Within r²SCAN+U shifted to the HSE06 gap, Th4UO10 (space group R-3m) is found to have a computed offset of the absorption onset above the band gap of 0.01 eV, an energy at which direct absorption first reaches 10 per micrometre of 6.30 eV, a direct optical absorption coefficient α at λ = 589 nm of 0.00 per μm and a limiting efficiency of a 0.5-micrometre-thick solar cell based on the direct absorption spectrum of 5.8 %. GdCu2InO4 (space group P-3m1) was studied in r²SCAN shifted to the HSE06 gap, where its computed offset of the absorption onset above the band gap equals 0.73 eV, its energy at which direct absorption first reaches 10 per micrometre equals 4.22 eV, its direct optical absorption coefficient α at λ = 589 nm equals 0.0080 per μm and its limiting efficiency of a 0.5-micrometre-thick solar cell based on the direct absorption spectrum equals 9.8 %. Within r²SCAN shifted to the HSE06 gap, Si2BP (space group I-42d) is found to have a computed offset of the absorption onset above the band gap of 2.06 eV, an energy at which direct absorption first reaches 10 per micrometre of 4.01 eV, a direct optical absorption coefficient α at λ = 589 nm of 0.031 per μm and a limiting efficiency of a 0.5-micrometre-thick solar cell based on the direct absorption spectrum of 2.0 %. Within r²SCAN+rVV10 shifted to the HSE06 gap, ordered ZnTe0.5Se0.5 (space group Cm) is found to have a computed offset of the absorption onset above the band gap of 0.16 eV, an energy at which direct absorption first reaches 10 per micrometre of 3.40 eV, a direct optical absorption coefficient α at λ = 589 nm of 0.00 per μm and a limiting efficiency of a 0.5-micrometre-thick solar cell based on the direct absorption spectrum of 16.7 %. Within r²SCAN+rVV10 shifted to the HSE06 gap, MoO2Cl2 (space group Pmm2) is found to have a computed offset of the absorption onset above the band gap of 0.02 eV, an energy at which direct absorption first reaches 10 per micrometre of 2.39 eV, a direct optical absorption coefficient α at λ = 589 nm of 0.00 per μm and a limiting efficiency of a 0.5-micrometre-thick solar cell based on the direct absorption spectrum of 15.0 %. Na2CeSbS4 (space group P2/m) was studied in r²SCAN shifted to the HSE06 gap, where its computed offset of the absorption onset above the band gap equals 0.29 eV, its energy at which direct absorption first reaches 10 per micrometre equals 4.05 eV, its direct optical absorption coefficient α at λ = 589 nm equals 0.00 per μm and its limiting efficiency of a 0.5-micrometre-thick solar cell based on the direct absorption spectrum equals 12.0 %. Within r²SCAN shifted to the HSE06 gap, ordered Mg0.5Cd0.5PuO4 (space group Cmmm) is found to have a computed offset of the absorption onset above the band gap of 0.02 eV, an energy at which direct absorption first reaches 10 per micrometre of 2.44 eV, a direct optical absorption coefficient α at λ = 589 nm of 0.00 per μm and a limiting efficiency of a 0.5-micrometre-thick solar cell based on the direct absorption spectrum of 13.6 %. Within r²SCAN shifted to the HSE06 gap, Ra3RhO6 (space group C2/m) is found to have a computed offset of the absorption onset above the band gap of 0.36 eV, an energy at which direct absorption first reaches 10 per micrometre of 1.89 eV, a direct optical absorption coefficient α at λ = 589 nm of 32 per μm and a limiting efficiency of a 0.5-micrometre-thick solar cell based on the direct absorption spectrum of 22.0 %.